{"formula": "antiperovskite BiCa3N", "sg": "Pm-3m", "xc": "r2SCAN", "mass density [g cm⁻³]": 4.89, "formation energy with respect to competing phases [meV atom⁻¹]": -124, "cohesive energy E_c [eV per atom]": 3.88}